Computed values

At the r²SCAN+rVV10 level, tetragonal sodium copper tantalum selenide NaCu2TaSe4 (P-42m) shows a mean atoms-in-molecules (AIM) charge on Na of 0.86 e, a mean atoms-in-molecules (AIM) charge on Cu of 0.35 e, a mean atoms-in-molecules (AIM) charge on Ta of 1.71 e and a mean atoms-in-molecules (AIM) charge on Se of -0.81 e.
At the r2SCAN level, orthorhombic Ta3FeRu4 intermetallic (Pmmm) shows a mean atoms-in-molecules (AIM) charge on Ta of 1.31 e, a mean atoms-in-molecules (AIM) charge on Fe of 0.38 e and a mean atoms-in-molecules (AIM) charge on Ru of -1.08 e.
According to r²SCAN+rVV10, monoclinic C6H8CdN10S2 (P21/c) has a mean atoms-in-molecules (AIM) charge on Cd of 1.28 e, a mean atoms-in-molecules (AIM) charge on C of 0.88 e, a mean atoms-in-molecules (AIM) charge on N of -0.94 e, a mean atoms-in-molecules (AIM) charge on H of 0.31 e and a mean atoms-in-molecules (AIM) charge on S of 0.19 e.
According to r²SCAN+U+rVV10, orthorhombic thallium titanium chloride Tl2TiCl5 (Pmmm) has a mean atoms-in-molecules (AIM) charge on Tl of 0.80 e, a mean atoms-in-molecules (AIM) charge on Ti of 1.92 e and a mean atoms-in-molecules (AIM) charge on Cl of -0.70 e.